| Compound | Space group | System | Theory | Remark | Result |
|---|---|---|---|---|---|
| ScSeCl7 | P1 | - | PET-MAD-S 1.6+D3(BJ) (machine-learned potential) | - | cell volume per atom 28.2 Å3/atom |
| ReTiSe₄ | #65 | - | rMS-RPBEl | - | near-Fermi-level density of states (DOS, window half-width ≈ 0.2 eV) 0.807 states/eV per atom |
| Ge2SnSiO8 | Pmmm | -2% uniaxial strain along [001] | GGA-PBEsol | - | hole effective mass (harmonic mean over directions) 1.367 m_e; strain energy 5.882 meV/atom; σ (uniaxial, tension positive) -9.525 GPa |
| zinc silicate | #122 | -3% uniaxial strain along [001] | TPSS | - | electron band mass 0.33 m_e |
| bismuth nickelate | #160 | - | CHGNet 0.3.0 (machine-learned potential) | - | lowest q = 0 optical phonon frequency ν_opt (minus sign if imaginary) 94.57 cm-1 |
| Pb₃SnSeSTe₂ | #6 | Pm order with 40% unlike pairs | Hartree-Fock | doubtful: the k-points may have missed a band edge, or a crossing of bands | theoretical band gap Eg 5.15 eV |
| Co₂CuAl₃ | #123 | +1.5% biaxial strain in the (100) plane | GGA-PBEsol | - | near-Fermi-level density of states (DOS, window half-width ≈ 0.2 eV) 0.425 states/eV per atom; strain energy 4.483 meV/atom; average in-plane stress (tensile positive) 3.936 GPa |
| ZrAl3-type Pd3In | I4/mmm | -0.5% biaxial strain in the (001) plane | GGA-PBEsol | - | cell volume per atom 15.6 Å3/atom |